Simulation summary

r²SCAN+rVV10 predicts that tetraisopropoxohafnium adsorbed on Pt(111) (clean surface) (lateral cell area: 1.67 nm²) (remark: its electronic state is in doubt) has a shortest distance from the molecule's Hf to the surface's Pt of 2.83 Å, a shortest distance from the molecule's O to the surface's Pt of 2.09 Å, an elongation of the molecule's most stretched Hf-O bond on adsorption of 11 % and a net Bader charge of the adsorbed molecule of 0.29 e.